Computed values

Compound & Symmetry & System & Theory & Remark & Result \\
\hline
amorphous indium-gallium oxide (1:1 In:Ga) & - & O atom (bonded to 1 In and 3 Ga; 3.44 Å from the defect) at interstitial H (charge -1; as H on metal; nearest metals In at 1.9 Å, In at 2.0 Å, Ga at 2.6 Å, In at 2.9 Å and Ga at 3.4 Å) & r2SCAN & not checked against measurements; a learned potential made the glass; usually not the lowest form at this charge; includes a lasting rearrangement of the glass; without the cell's charged background, about 0.2 eV higher per unit of positive charge; with the core hole its sign may differ & initial-state O 1s binding-energy shift (relative to its element's mean in the defect-free film) 0.50 eV; initial-state O 1s binding-energy shift (relative to the same atom without the defect) 0.28 eV \\
In2O3 (Ia-3) with Si on 3.12% of the In sites (9.5×10²⁰ cm⁻³) & - & periodic array of neutral dopants, site beside 6 O, at the undoped r2SCAN lattice, site symmetry -3, no spin-orbit coupling & r2SCAN & not checked against measurements; another form is close in energy, and other methods may prefer it & shift on doping of the lowest level into which the valence band edge splits -0.280 eV; spectral weight of the lowest level into which the valence band edge splits 8 %; shift on doping of the second-lowest level into which the valence band edge splits 0.031 eV; spectral weight of the second-lowest level into which the valence band edge splits 81 % \\
bare InP(110) & - & surface In atom (bonded to 3 P, and to N of the adsorbate; 0.1 Å below the adsorbate-free surface's top heavy atom; one of 2 alike) beside the adsorbed product of the step Hf(NMe2)4 → Hf(NMe2)3* + NMe2*, coverage 0.68 per nm² & r²SCAN ΔSCF on r²SCAN+rVV10 geometries & its lab check passed, but had no case like this; the product may have lower forms & core-level In 3d5/2 binding-energy shift (relative to the substrate's own line) -0.28 eV; initial-state part of the In 3d5/2 shift (relative to the substrate's own line) -0.53 eV; final-state (screening) part of the In 3d5/2 shift (relative to the substrate's own line) 0.25 eV \\
gas-phase electron-impact dissociative ionization e + TiCl$_2$(OH)$_2$ → TiCl$_2$(OH)⁺ + OH + 2e & - & - & CCSD(T)//ωB97X-D3(BJ) & not checked against measurements; some of this molecule's thresholds have a large triples correction & thermochemical threshold energy at 0 K 12.96 eV \\
amorphous indium-gallium oxide (2:1 In:Ga) & - & O atom (bonded to 2 In and 1 Ga; 2.24 Å from the defect) at interstitial H (charge +1; as a hydroxyl; nearest metals In at 2.6 Å, In at 2.6 Å, In at 2.9 Å, In at 3.2 Å and Ga at 3.4 Å) & LAK on r²SCAN geometries & such values missed their lab check; a learned potential made the glass & quadrupole coupling C_Q of ¹⁷O 3.95 MHz \\
N-substituted o-Hf$_{0.5}$Zr$_{0.5}$O$_2$ (Pca2₁, polar) with N on 3.12% of anion sites and compensating vacancies on 1.56% of O sites & - & Hf$_{16}$Zr$_{16}$O$_{61}$N$_2$ SQS (one configuration), (001) film, in-plane strain +2% biaxial, single domain, long axis labelled 1, polarization axis labelled 3 with its sense taken from the fluorite parent & PBEsol & not checked against measurements & elastic constant C44 78 GPa; elastic constant C55 69 GPa; elastic constant C66 97 GPa \\
Al/Ta co-substituted rutile TiO$_2$ (1 Al and 1 Ta per 8 f.u., each replacing one Ti) & - & film orientation: (101), in-plane lattice: clamped to MoO$_2$, space group: P1, configuration: lowest in energy found, axes: ideal rutile cell & LDA & not checked against measurements; for one orientation of the dopants & lattice constant a 4.587 Å; lattice constant b 4.814 Å; lattice constant c 2.900 Å; volume per formula unit 31.98 Å³; largest deviation of a cell angle from 90° 2.9 degrees \\
clean W(110) surface & - & reaction butanal → C4H7O* + H* (by C-H scission), in-plane cell area 1.13 nm² & rev-vdW-DF2//r²SCAN+rVV10 & r2SCAN+rVV10 missed its lab check on barriers & activation barrier (from the adsorbed state) 0.33 eV; transition-state energy (relative to the separated reactants) -2.02 eV \\
freestanding HfO$_2$ membrane with ($\bar{1}$11) faces and 6 cation layers, derived from the monoclinic P21/c polymorph & - & 2 substitutional Nd (Hf site, second cation layer) and 1 V_O per 44 Å² supercell, clean slab & one-shot HSE06 on r²SCAN+rVV10 orbitals and geometries & not checked against measurements; the k-mesh can miss a band edge; 4f levels left out & ionisation energy (face near the dopants) 7.11 eV; ionisation energy (far face) 7.02 eV; electron affinity (face near the dopants) 2.23 eV; electron affinity (far face) 2.15 eV; calculated band gap (counting any surface states) 4.9 eV \\
w-AlN & - & Hg at the Al position, total magnetic moment 2 μB for q = +1 and 1 μB for q = 0 & HSE06 & such values missed their lab check & relaxation energy (charge +1, from the geometry of charge 0) 0.49 eV; Huang Rhys factor (charge +1, from the geometry of charge 0) 14; effective phonon energy (charge +1, along the +1/0 configuration coordinate) 24 meV; relaxation energy (charge 0, from the geometry of charge +1) 0.56 eV; Huang Rhys factor (charge 0, from the geometry of charge +1) 15; effective phonon energy (charge 0, along the +1/0 configuration coordinate) 28 meV \\
Mo & Im$\bar{3}$m & migration of the He interstitial & r²SCAN+rVV10 on rescaled r²SCAN geometries & not checked against measurements & migration barrier for diffusion in three dimensions (without zero-point energy) 0.08 eV; migration barrier for diffusion in three dimensions (with zero-point energy from r2SCAN) 0.07 eV \\
the reaction Ta(CH3)3Cl2* + H* → Ta(CH3)2Cl2* + CH4* on N-terminated ε-TaN(10-11) & - & - & harmonic transition-state theory on rev-vdW-DF2 & this method missed its lab check on barriers; a lower path, on which other bonds change too, may exist; a much lower path may exist & log10 of the forward rate constant in s⁻¹ (200 °C, per site at unit coverages) -5.1; log10 of the forward rate constant in s⁻¹ (300 °C, per site at unit coverages) -2.0; log10 of the forward rate constant in s⁻¹ (400 °C, per site at unit coverages) 0.3; log10 of the backward rate constant in s⁻¹ (300 °C, per site at unit coverages) -4.9 \\
the reaction SiBr3N(CH3)2* → SiBr2N(CH3)2* + Br* on Si-terminated TiSi(210) (axes b < c < a) & - & - & r²SCAN+rVV10//rev-vdW-DF2 & the same calculation in rev-vdW-DF2 missed its lab check; the saddle is mainly another motion than the bond's breaking & activation barrier from the adsorbed reactant 0.33 eV; energy of the transition state relative to the gas-phase reactant -0.71 eV \\
interstitial O near the interface of amorphous Al2O3 on amorphous InGa3Zn2O8 & - & 1.2 Å into the amorphous Al2O3 from interface 2, bonded to 1 Ga + 1 O + 1 Zn at charge +2, bonded to 2 Al + 1 Zn at charge -2 & TASK & one site in one model; not converged with the cell's size; its depth differs with its charge; the same calculation in HSE06 missed its lab check & effective correlation energy U (charge +1) 0.45 eV; effective correlation energy U (charge 0) 1.60 eV \\
amorphous InGaZnO$_4$ surface at a coverage of 6.9 OH per nm² & - & O atom (in C3H8AlO2; bonded to H and Al) of the adsorbed product of the step O-AlMe(OiPr)* + H2O → O-Al(OH)(OiPr)* + CH4 (earlier: AlMe2(OiPr) monomer binds at O-H and loses Me as CH4), adsorbed at an areal density of 0.86/nm² & r²SCAN ΔSCF on r²SCAN+rVV10 geometries & its lab check passed, but had no case like this; one small patch, and a learned potential made the glass; the surface is metastable, as it has a lower form; the product may have lower forms & core-level O 1s binding energy (from the vacuum level of the adsorbate-free surface, calibrated to one measured line) 536.60 eV; core-level O 1s binding-energy shift (relative to the substrate's own line) 2.06 eV; initial-state part of the O 1s shift (relative to the substrate's own line) -0.32 eV; final-state (screening) part of the O 1s shift (relative to the substrate's own line) 2.38 eV \\
an O vacancy near the interface of amorphous Al2O3 on amorphous In3GaZn2O8 & - & 2.2 Å into the amorphous Al2O3 from interface 1, total charge +1, reaction: H in the O vacancy → the vacancy + H on a nearby anion & r²SCAN + harmonic transition-state theory & one path at one site in one model; an end point may not be fully relaxed; more than one step, with one saddle converged; the path dips below its start; the reactants have a lower arrangement; only H's modes are counted; no tunnelling; not checked against measurements & kinetic isotope effect on the forward rate, hydrogen over deuterium (at 125 °C) 1.9; kinetic isotope effect on the forward rate, hydrogen over deuterium (at 400 °C) 1.6 \\